DFT results

## tetragonal Ge10 Ni4 Yb5 in P4/mbm, tetragonal
DFT (r2SCAN) results
number of electrons in occupied 5d states per Yb atom: 2.1
occupied Yb 5d band center relative to the Fermi level: -4.20 eV
number of electrons in occupied 4f states per Yb atom: 13.7
occupied Yb 4f band center relative to the Fermi level: -0.34 eV
number of electrons in occupied 3d states per Ni atom: 8.8
occupied Ni 3d band center relative to the Fermi level: -2.35 eV

## monoclinic Ba1 Cs5 P4 Ta1 in Cc, monoclinic
r2SCAN+rVV10 results
number of electrons in occupied 5p states per Cs atom: 5.9
mean energy of the filled cesium 5p states measured from the valence band edge: -9.63 eV
number of electrons in occupied 5p states per Ba atom: 6.0
mean energy of the filled barium 5p states measured from the valence band edge: -13.53 eV
number of electrons in occupied 5d states per Ta atom: 3.8
number of electrons in occupied 3p states per P atom: 4.5

## tetragonal Ga2 In2 Mg1 in P4/mbm, tetragonal
DFT (r2SCAN) results
number of electrons in occupied 4p states per Ga atom: 2.3
occupied Ga 4p band center relative to the Fermi level: -3.44 eV

## triclinic C32H16GeI4N8 in P-1, triclinic
r2SCAN+rVV10 results
number of electrons in occupied 2p states per N atom: 3.5
mean energy of the filled nitrogen 2p states measured from the valence band edge: -5.12 eV
number of electrons in occupied 1s states per H atom: 0.7
mean energy of the filled hydrogen 1s states measured from the valence band edge: -6.16 eV
number of electrons in occupied 5p states per I atom: 5.2
mean energy of the filled iodine 5p states measured from the valence band edge: -1.66 eV

## cubic O6 Pb2 Sb1 Y1 in Fm-3m, cubic
DFT (r2SCAN) results
number of electrons in occupied 6s states per Pb atom: 1.9
mean energy of the filled lead 6s states measured from the valence band edge: -6.11 eV
number of electrons in occupied 6p states per Pb atom: 0.9
mean energy of the filled lead 6p states measured from the valence band edge: -2.48 eV
number of electrons in occupied 4d states per Y atom: 1.3
mean energy of the filled yttrium 4d states measured from the valence band edge: -3.10 eV

## monoclinic Ge1 Si2 Te3 Y6 in C2/m, monoclinic
r2SCAN+rVV10 results
number of electrons in occupied 4d states per Y atom: 2.0
occupied Y 4d band center relative to the Fermi level: -2.35 eV
number of electrons in occupied 4s states per Ge atom: 1.4
occupied Ge 4s band center relative to the Fermi level: -7.80 eV
number of electrons in occupied 4p states per Ge atom: 3.3
occupied Ge 4p band center relative to the Fermi level: -1.29 eV

## orthorhombic Ga1 Te6 Y3 in Cmc2_1, orthorhombic
r2SCAN+rVV10 results
number of electrons in occupied 5p states per Te atom: 4.5
mean energy of the filled tellurium 5p states measured from the valence band edge: -2.21 eV

## monoclinic Hf4 Si1 Te5 in C2/m, monoclinic
r2SCAN+rVV10 results
number of electrons in occupied 5d states per Hf atom: 3.0
number of electrons in occupied 3p states per Si atom: 3.2
occupied Si 3p band center relative to the Fermi level: -3.06 eV
number of electrons in occupied 5s states per Te atom: 1.7
occupied Te 5s band center relative to the Fermi level: -11.46 eV
number of electrons in occupied 5p states per Te atom: 4.4

## skutterudite Sn3Ir2Se3
DFT (r2SCAN) results
number of electrons in occupied 4p states per Se atom: 4.4
mean energy of the filled selenium 4p states measured from the valence band edge: -3.92 eV

## orthorhombic Al3 Cu2 Hf1 Ni1 Zr2 in Amm2, orthorhombic
DFT (r2SCAN) results
number of electrons in occupied 3d states per Cu atom: 9.6
occupied Cu 3d band center relative to the Fermi level: -3.60 eV
number of electrons in occupied 3p states per Al atom: 2.5
occupied Al 3p band center relative to the Fermi level: -2.99 eV

## tetragonal C1 Hf2 In1 Zr1 in P4/mmm, tetragonal
DFT (r2SCAN) results
number of electrons in occupied 5p states per In atom: 2.5
occupied In 5p band center relative to the Fermi level: -2.79 eV
number of electrons in occupied 2p states per C atom: 3.3
occupied C 2p band center relative to the Fermi level: -3.93 eV

## hexagonal Au1 La1 O2 in P6_3/mmc, hexagonal
DFT (r2SCAN) results
number of electrons in occupied 2p states per O atom: 4.8
mean energy of the filled oxygen 2p states measured from the valence band edge: -2.60 eV